We ran rev-vdW-DF2 + harmonic transition-state theory on outward diffusion of C at the Al/Rh-terminated RhAl(110) surface (1.3 C atoms/nm², from its most stable site up to 2.15 Å deep to that on the surface) (remark: not checked against measurements; a lower route may have been missed) and found that its log₁₀(k/s⁻¹) at 200 °C is 10.3, its log₁₀(k/s⁻¹) at 300 °C is 10.8 and its log₁₀(k/s⁻¹) at 400 °C is 11.1.
We ran r2SCAN+rVV10 + harmonic transition-state theory on rescaled rev-vdW-DF2 geometries and vibrations on migration of the H atom deeper into TaSi2 at its Si-terminated (10-12) surface (H coverage 1.0 × 10¹⁴ cm⁻², on-surface → subsurface (to 2.15 Å depth), lowest-energy site for each, w/o tunneling) (remark: not checked against measurements) and found that its log₁₀(k/s⁻¹) at 200 °C is 1.8, its log₁₀(k/s⁻¹) at 300 °C is 3.8 and its log₁₀(k/s⁻¹) at 400 °C is 5.2.
When the reaction Si-C + CH3OH → Si-OCH3 + H-C of one molecule with one Si-C bond in amorphous hydrogenated silicon carbonitride (a-SiCN:H) containing 39 at.% hydrogen (Si36N22C28H54 model) (single typical site: bond length 1.9 Å, Si under attack with 1 N and 3 C neighbors, departing C with 1 H and 3 Si neighbors and angles to the bond of 104°, 110° and 121°) is calculated with transition-state theory on r2SCAN+rVV10 (remark: not checked against measurements; the glass is a bond-switching model; may be several orders of magnitude too high; no tunnelling or back reaction), the log₁₀ k (k in s⁻¹, from the reactant complex, 25 °C) is -41.2 and the log10(r/s⁻¹) for the per-bond rate r at 25 °C and an equilibrium gas pressure of 1 bar is -41.3.
When outward diffusion of C at the Ru(0001) surface (1.7 C atoms/nm², from its most stable site up to 2.15 Å deep to that on the surface) is calculated with BEEF-vdW + harmonic transition-state theory on rescaled rev-vdW-DF2 geometries and vibrations, the log₁₀(k/s⁻¹) at 200 °C is 8.7, the log₁₀(k/s⁻¹) at 300 °C is 9.4 and the log₁₀(k/s⁻¹) at 400 °C is 10.0.